As measured, bulk PdSe2 (distorted pyrite-type orthorhombic, Pbca) has a band gap of 0.4 eV. At the GGA-PBEsol level, the (100) surface of PdSe2 (Pa-3) (9.5 Å film) shows a calculated bandgap of 0.00 eV.
Experiment gives Sb2Se3 (Pnma) a band gap of 1.2 eV (300 K). According to rev-vdW-DF2, orthorhombic Sb2Se3 (Pnma) has a calculated bandgap of 0.78 eV.